* trigonal PtBi₂ [P31m], -1.2% equibiaxial strain in (0001): PBEsol density of states within about 0.2 eV of the Fermi level 0.407 states/eV per atom